InYN2 (P4/nmm), (1 0 0) face, 3.4 Å film
functional: PBEsol
remark: doubtful: it includes the strain energy of another functional's geometry
specific surface energy: 1.55 J/m²